Computed values

Calculations on a neutral Rh vacancy in FeRh2Pt [P4/mmm] (32-atom cell) with hybrid DFT (HSE06) (remark: doubtful) yield a net spin magnetisation per cell of 36.32 μ_B. With r2SCAN+D3(BJ)-ATM, we obtain for a neutral Fr interstitial in Fr2HCl [R-3m] (28-atom cell) (remark: doubtful: the moment doesn't fit the electron count, so bands are partly filled on this k-mesh) a net spin magnetisation per cell of 0.746 μ_B and a largest local spin magnetic moment μ_spin of 0.014 μ_B. With DFT (r2SCAN), we obtain for a neutral Mg-on-Nb antisite (6-fold site) in Mg2Nb2O7 [P-1] (44-atom cell) a net spin magnetisation per cell of 3 μ_B and a largest local spin magnetic moment μ_spin of 1.305 μ_B. Calculations on a neutral Sr vacancy in SrCaNI [P-6m2] (32-atom cell) with vdW-DF-cx yield a net spin magnetisation per cell of 2 μ_B and a largest local spin magnetic moment μ_spin of 0.577 μ_B. With r2SCAN+rVV10, we obtain for Re substituting for Fe in rhombohedral BiFeO3 [R3c] (1 in 8) (remark: doubtful: the moment doesn't fit the electron count, so bands are partly filled on this k-mesh) a net spin magnetisation per cell of 2.295 μ_B and a largest local spin magnetic moment μ_spin of 3.853 μ_B. With DFT (r2SCAN), we obtain for a neutral lithium interstitial in CsKSeF6 [No. 149] (27-atom supercell) a net spin magnetisation per cell of 1 μ_B and a largest local spin magnetic moment μ_spin of 0.185 μ_B. With HLE17, we obtain for a selenium dopant on a niobium site in fergusonite yttrium orthoniobate [No. 15] (1 out of 4) a net spin magnetisation per cell of 0.998 μ_B and a largest local spin magnetic moment μ_spin of 0.277 μ_B. Calculations on a chlorine dopant on an oxygen site (1-fold site) in selenious anhydride [No. 19] (1 out of 16) with r2SCAN+D3(BJ) yield a net spin magnetisation per cell of 1 μ_B and a largest local spin magnetic moment μ_spin of 0.230 μ_B. With vdW-DF-C09, we obtain for a neutral aluminum vacancy defect in AlAsSe3 [No. 12] (30-atom supercell) (remark: doubtful) a net spin magnetisation per cell of 0.110 μ_B and a largest local spin magnetic moment μ_spin of 0.028 μ_B. With HSE06+D3(BJ), we obtain for F substituting for S in 1T-VS2 [P-3m1] (5.56% F) (remark: doubtful: the cells may differ in a second way, such as a distortion that only some of them made, so their differences needn't come from the stated change) a net spin magnetisation per cell of 10 μ_B and a largest local spin magnetic moment μ_spin of 1.528 μ_B. Calculations on a tantalum dopant on a titanium site in Mg2ZrTiO6 [No. 99] (1 out of 4) with DFT (r2SCAN) yield a net spin magnetisation per cell of 1 μ_B and a largest local spin magnetic moment μ_spin of 0.249 μ_B. Calculations on Ca substituting for Sn in cubic BaSnO3 [Pm-3m] (1 in 8) with DFT (r2SCAN) (remark: doubtful) yield a net spin magnetisation per cell of 2 μ_B. Calculations on a gold dopant on a copper site in CuI2O6 [No. 4] (1 out of 4) with DFT (r2SCAN) yield a net spin magnetisation per cell of 2 μ_B and a largest local spin magnetic moment μ_spin of 0.702 μ_B. Calculations on a neutral calcium vacancy defect (site 2 of 2) in Ca4MgS5 [No. 71] (30-atom supercell) with r2SCAN+D3(BJ) (remark: doubtful: the moment doesn't fit the electron count, so bands are partly filled on this k-mesh) yield a net spin magnetisation per cell of 1.215 μ_B and a largest local spin magnetic moment μ_spin of 0.160 μ_B. With r2SCAN+D3(BJ)-ATM, we obtain for a fluorine dopant on an oxygen site in Ca4IrO6 [No. 167] (1 out of 24) a net spin magnetisation per cell of 3 μ_B and a largest local spin magnetic moment μ_spin of 0.480 μ_B. Calculations on a magnesium dopant on a scandium site in LaLuSc2O6 [No. 44] (1 out of 6) with DD-r2SCANH yield a net spin magnetisation per cell of 1 μ_B and a largest local spin magnetic moment μ_spin of 0.338 μ_B. Calculations on a neutral vanadium vacancy defect in nickel(II) metavanadate [No. 15] (36-atom supercell) with r2SCAN+rVV10 yield a net spin magnetisation per cell of 11 μ_B and a largest local spin magnetic moment μ_spin of 1.929 μ_B. Calculations on a neutral titanium vacancy defect (site 1 of 2) in SrPbTi2O6 [No. 2] (40-atom supercell) with WC (remark: doubtful: the moment doesn't fit the electron count, so bands are partly filled on this k-mesh) yield a net spin magnetisation per cell of 1.003 μ_B and a largest local spin magnetic moment μ_spin of 0.814 μ_B. Calculations on a neutral gallium vacancy defect (site 3 of 4) in InGa4NAs4 [No. 8] (30-atom supercell) with GAM (remark: doubtful: the moment doesn't fit the electron count, so bands are partly filled on this k-mesh) yield a net spin magnetisation per cell of 0.503 μ_B and a largest local spin magnetic moment μ_spin of 0.052 μ_B. With PBEsol+SOC, we obtain for a neutral Al vacancy (site 1 of 2) in CdAl2SnO6 [R3] (40-atom cell) a net spin magnetisation per cell of 2.998 μ_B, a largest local spin magnetic moment μ_spin of 0.403 μ_B and a max. abs. orbital moment on a single atom of 0.009 μ_B. With TASK, we obtain for Ir substituting for Si in Si2CN4 [Aea2] (1 in 8) a net spin magnetisation per cell of 1 μ_B and a largest local spin magnetic moment μ_spin of 0.531 μ_B. With WC, we obtain for a sulfur dopant on an oxygen site (next to 3 Ni) in Ni3Zn2O8 [No. 12] (x_S = 12.5%) (remark: doubtful: the moment doesn't fit the electron count, so bands are partly filled on this k-mesh) a net spin magnetisation per cell of 0.906 μ_B and a largest local spin magnetic moment μ_spin of 0.489 μ_B. With BLYP, we obtain for a manganese dopant on a copper site (site 2 of 2) in enargite-type copper selenophosphate (1 out of 12) a net spin magnetisation per cell of 4.074 μ_B and a largest local spin magnetic moment μ_spin of 4.157 μ_B. With mTASK, we obtain for Cd substituting for Zr in ZrO2 [Pca21] (25% Cd) a net spin magnetisation per cell of 2.001 μ_B and a largest local spin magnetic moment μ_spin of 0.562 μ_B.